Calculated properties

Within r2SCAN, Li₂CdPbO₄ (P2/m, No. 10) is found to have a ⟨d⟩ from the Li site to its 6 NNs of 2.269 Å.